Nd4O4S3 in #38
functional: HSE06
strongest IR peak position in HSE06: 343 cm-1
HSE06 I_IR of the most intense line: 2063 km/mol per formula unit
total IR intensity per unit volume (HSE06): 37.31 km/mol per Å³
relative contribution of the most intense peak to the total infrared intensity at the HSE06 level: 27 %
maximum phonon frequency ω_max at Γ (HSE06, no NAC): 537 cm-1

hafnium dioxide in #29
functional: HSE06
remark: with a line 96% as strong at 382 cm⁻¹
strongest IR peak position in HSE06: 397 cm-1